CaCu3AlSi (P2/m) was studied in r2SCAN meta-GGA, where its formation energy equals -0.31 eV per atom.